formula  symmetry  method  remark  enthalpy of formation [eV/atom]
Sr2HfS4  Pbam  AM05  doubtful: it includes the strain energy of another functional's geometry  -1.83